Simulation summary

According to DFT (LDA), tetragonal TiFe$_{2}$Al (space group P4/mmm) has an average volume per atom of 11.6 Å³/atom.
According to PET-OMAD-S+D3(BJ) (machine-learned potential), monoclinic SbSeCl (space group C2) has an average volume per atom of 26.2 Å³/atom.